DFT results

NaSnN (space group P63mc) was studied in DFT (r2SCAN), where its clamped-ion permittivity ε∞ computed with the r2SCAN functional equals 7.43.

K2SiTe3 (space group P-1) was studied in DFT (r2SCAN), where its dn_avg/dP equals 110.07 10⁻³ per GPa, its maximum stress-optic coefficient equals 90.5 per TPa, its largest longitudinal-mode acousto-optic figure of merit equals 398.08 10⁻¹⁵ s³/kg and its highest value of the Brillouin figure n⁷p²/(ρv) equals 2291.8 10⁻⁹ m² s/kg.